bare monoclinic-phase HfO2 (-111) substrate, surface Hf atom (bonded to 6 O, and to Cl of the adsorbate; 1.4 Å below the adsorbate-free surface's top heavy atom; Hf-O 2.07 to 2.13 Å, Hf-adsorbate Cl 2.93 Å; one of 2 alike) beside the adsorbed product of the step SiCl3* → SiCl2* + Cl* (earlier: Si2Cl6 dissociates at its bond to SiCl3; SiCl3 = trichlorosilyl), 0.76 nm⁻² coverage | HSE06 ΔSCF on r²SCAN+rVV10 geometries (remark: its lab check passed, but had no case like this; the product may have lower forms; less sure for a transition metal in a compound) | XPS chemical shift of Hf 4f7/2 from the substrate component 0.11 eV